V_Ga near the HfO2/(0001)-oriented GaN interface, 0.9 Å into GaN from interface 1, Ga-face GaN (0001) / HfO2, mixed 3 N, 1 O coordination
functional: TASK
remark: one site in one model; the defect moves or rebonds away from this site; includes a wider rearrangement of the stack; not converged with the cell's size; the same calculation in HSE06 missed its lab check
effective Hubbard correlation energy U of the defect at charge +3: 1.48 eV
effective Hubbard correlation energy U of the defect at charge +2: -0.39 eV
effective Hubbard correlation energy U of the defect at charge +1: 1.00 eV
effective Hubbard correlation energy U of the defect at charge 0: -1.82 eV

reaction Ru(CH2CHCHCH2)(PhEt)* → Ru(cyclo[C(CHCH3)CHCHCHCHCH])(CH2CHCHCH2)* + H* on Ru(0001) precovered with 7.5 NH per nm², 1.59 nm² cell, PhEt: ethylbenzene
functional: RPBE//rev-vdW-DF2
remark: the layer has a lower arrangement that the search missed
apparent activation energy relative to the gas-phase reactant: 2.73 eV
TS energy shift, covered minus clean surface, gas-referenced: 2.58 eV

gaseous GaMe2(iPr-amd)⁻, doublet, anion of: (N,N'-diisopropylacetamidinato)dimethylgallium
functional: ωB97X-D3(BJ)
remark: the ion is at best metastable
net Hirshfeld charge on the Ga atom: 0.45 e
q_Hirshfeld per Me ligand: -0.29 e
Hirshfeld partial charge of the N,N'-diisopropylacetamidinate (amd) ligand: -0.86 e
Hirshfeld spin on Ga: 0.03
min. Hirshfeld spin pop., single CH3 ligand: 0.00
maximum Hirshfeld spin population on a single CH3 ligand: 0.01

supported Zn_4 cluster on bare TiN(100), adsorption only, no surface reaction
functional: DFT-PBEsol
remark: the same calculation in r2SCAN+rVV10 missed its lab check
heaped or upright minus flat-lying energy difference: 0.35 eV